Calculated properties

Within PBE+D3(BJ), 2H-SnS2 [P-3m1] is found to have a volume per atom of 22.6 Å³/atom.
A two-dimensional crystal of 2H-WSSe (2 monolayers) was studied in GLLB-SC, where its hole eff. mass (directional harmonic avg.) equals 1.076 m0.
Within HSE06, the (100) surface of TaNbN2 [Imm2] (7.2 Å film) is found to have a calculated bandgap energy of 0.00 eV.
Al1 N1 [Fm3̄m, no. 225] was studied in PET-OMat-S (machine-learned potential), where its Γ-point frequency of the computational cell's topmost phonon branch equals 690.1 1/cm.
Ge2 Hf1 O8 Si1 [Cmmm, no. 65] was studied in PBEsol, where its bulk elastic modulus equals 236 GPa.
Within PBE, tin at the indium position in CuAu-ordered In₀.₅Al₀.₅As [P4̄m2, no. 115] (dopant: Sn, 25%) is found to have a calculated HOMO-LUMO energy gap ΔEHL of 0.000 eV.
The (11-20) surface of Sr2H3I [P-3m1] (8.5 Å film) was studied in PET-OMat-S+D3(BJ) (machine-learned potential), where its surface energy per unit area equals 0.58 J/m^2.
Within HSE06@PBE, Ge2 N4 Sn1 [I4̄2d, no. 122] is found to have a calculated bandgap energy of 2.02 eV.
A (001) slab of gamma-TiCu [P4/nmm, no. 129] (17.5-Å-thick slab) was studied in LDA, where its work function equals 3.56 eV.
Silver at the silicon position (site 1 of 2) in coesite (SiO₂) [C2/c, no. 15] (substitution level 1/8) was studied in rSCAN (remark: doubtful: it includes the strain energy of another functional's geometry), where its substitution energy E_sub equals 12.71 eV.
Within r²SCAN, the (110) surface of Ni2MgSn [Fm-3m] (12.9 Å film) is found to have a surface energy per unit area of 1.10 J/m^2.
P substituting for Ge (site 8 of 9) in SnGe9 [Cm] (1 in 27) was studied in PET-OMat-S (machine-learned potential), where its substitution energy E_sub equals 0.27 eV.